First-principles data

* MgPb2SnTe2S2 in P2/m: PBEsol volume 27.3 Å³ per atom
* Ru7Pt in P-6m2: PET-OMAD-S (machine-learned potential) lowest optical phonon at the zone centre (negative if imaginary) 61.25 cm⁻¹
* Mg4S5O3 in R3: LDA (remark: doubtful) hole mass (harmonic mean over directions) 2.795 m_e
* TiIrCu in Cmcm, pressurized to 7.5 GPa: PBEsol volume 13.3 Å³ per atom
* Ca6ZrS8 in Fm-3m: r²SCAN calculated band gap 2.47 eV
* TlGaSe2 (thallium gallium diselenide) in Pmn2_1: PBEsol density 7.309 g/cm³, mean distance to the nearest neighbour 2.498 Å, lattice constant a 3.987 Å, lattice constant b 4.597 Å, lattice constant c 10.71 Å, mean distance from the Tl site to its 4 nearest neighbours 2.809 Å; vs lab value: TlGaSe2 (C2/c): density = 6.4 g/cm³
* Sr2CdI6 in P-31m: rVV10 formation energy -1.67 eV per atom
* MgCdZn2O4 in Cmmm, +2.25% shear deformation between [010] and [001]: SevenNet-0 (machine-learned potential) energy relative to the unstrained cell 0.622 meV/atom, shear stress 0.860 GPa